First-principles data

A neutral missing As atom (site 1 of 3) in GaAl5PAs5 (R3) (24-atom supercell, elemental reference states) was studied in SCAN (remark: doubtful: it includes the strain energy of another functional's geometry), where its formation energy E_f equals 4.47 eV.

Within MACE-MPA-0 (machine-learned potential), a neutral missing Y atom (next to 7 Ag and 1 Ga) in Y4Ag3Ga (R-3m) (32-atom supercell, elemental reference states) is found to have a formation energy E_f of 1.97 eV.

Within PBEsol+D3(BJ), a neutral missing F atom in lithium fluoride (I4/mmm) (in-plane strain: -1.6% biaxial, plane: (001), cell size: 32 atoms, μ_F at the F-rich limit) (remark: doubtful: it includes the strain energy of another functional's geometry) is found to have a formation energy E_f of 7.18 eV.

A neutral Te-on-Se antisite in K2Li2SeTe (P4mm) (48-atom cell, from the pure elements) was studied in rev-vdW-DF2 (remark: doubtful: it includes the strain energy of another functional's geometry), where its formation energy E_f equals 0.38 eV.

Within PBEsol, a neutral missing Zn atom in Cd3ZnO4 (Cmmm) (32-atom supercell, elemental reference states) is found to have a formation energy E_f of 3.89 eV.

Within PET-MAD-S 1.6 (machine-learned potential), a neutral missing Te atom (site 3 of 3) in Cd8S5Te3 (Cm) (32-atom supercell, elemental reference states) is found to have a formation energy E_f of 2.28 eV.

Within PBEsol, a neutral missing Ga atom in ZnGa2SnN4 (Pmm2) (32-atom supercell, elemental reference states) (remark: doubtful) is found to have a formation energy E_f of 6.68 eV.

A neutral missing Al atom in Rh2CoAl4 (P4/mmm) (28-atom supercell, elemental reference states) was studied in MS0 (remark: doubtful: it includes the strain energy of another functional's geometry), where its formation energy E_f equals 2.66 eV.

Neutral antisite Cd on the Zn sublattice in Mg2CdZnTe4 (Amm2) (48-atom supercell, elemental reference states) was studied in AM05 (remark: doubtful: it includes the strain energy of another functional's geometry), where its formation energy E_f equals -0.16 eV.

A neutral interstitial Cu atom in GaAl2P2As (Cm) (36-atom supercell, elemental reference states) was studied in PBEsol (remark: doubtful), where its formation energy E_f equals 1.73 eV.

Within HSE06, neutral antisite Cu on the Ni sublattice in Ni3Cu3S8 (R-3m) (28-atom supercell, elemental reference states) (remark: doubtful: it includes the strain energy of another functional's geometry) is found to have a formation energy E_f of 1.48 eV.

A neutral missing Te atom in V3Te2 (I4/mmm) (25-atom host supercell, Te-rich regime) was studied in PET-OMat-S (machine-learned potential) (remark: doubtful: it includes the strain energy of another functional's geometry), where its formation energy E_f equals 0.94 eV.

Neutral antisite Rh on the Fe sublattice in FeRhNi2 (P4/mmm) (32-atom supercell, elemental reference states) was studied in PBEsol, where its formation energy E_f equals 0.71 eV.

A neutral missing P atom (6-fold site) in Sc3Ni4P4 (C2/m) (33-atom supercell, elemental reference states) was studied in r2SCAN, where its formation energy E_f equals 3.57 eV.

Within OFR2, a neutral Ga vacancy (site 1 of 3) in InGa3N2As2 (Pm) (32-atom cell, from the pure elements) (remark: doubtful: it includes the strain energy of another functional's geometry) is found to have a formation energy E_f of 1.93 eV.

Within PET-OMat-S (machine-learned potential), a neutral Sc vacancy (11-fold site) in Sc5Ga2Si (Fmmm) (32-atom cell, from the pure elements) is found to have a formation energy E_f of 2.00 eV.

Within optPBE-vdW, a neutral missing Al atom in V5Al2C3 (R-3m) (40-atom supercell, elemental reference states) (remark: doubtful: it includes the strain energy of another functional's geometry) is found to have a formation energy E_f of 2.83 eV.

Within r2SCAN, a neutral missing Co atom in Na5Co2S4Br (I4mm) (36-atom supercell, elemental reference states) (remark: doubtful) is found to have a formation energy E_f of 2.09 eV.

Within optB88-vdW, a neutral Hf vacancy in HfNi9Si2 (P4/mmm) (48-atom cell, from the pure elements) (remark: doubtful: it includes the strain energy of another functional's geometry) is found to have a formation energy E_f of 3.73 eV.

Within PBEsol, a neutral native Ag interstitial in CaPd2Ag4 (I4/mmm) (28-atom supercell, elemental reference states) is found to have a formation energy E_f of 2.70 eV.

A neutral native Mo interstitial in V2ReMoS8 (Pmm2) (24-atom supercell, elemental reference states) was studied in r2SCAN+rVV10, where its formation energy E_f equals 1.72 eV.

Neutral antisite Al on the Sb sublattice in InAlAsSb (P3m1) (36-atom supercell, elemental reference states) was studied in HSE06 (remark: doubtful: it includes the strain energy of another functional's geometry), where its formation energy E_f equals 2.87 eV.

A neutral Sn interstitial in Hf2Sn3S4Se6 (P3m1) (45-atom cell, from the pure elements) was studied in MACE-MPA-0+D3(BJ) (machine-learned potential), where its formation energy E_f equals 0.07 eV.

Within vdW-DF-cx, neutral antisite Ag on the Zn sublattice in LaAg2Zn (R-3m) (32-atom supercell, elemental reference states) (remark: doubtful: it includes the strain energy of another functional's geometry) is found to have a formation energy E_f of 0.15 eV.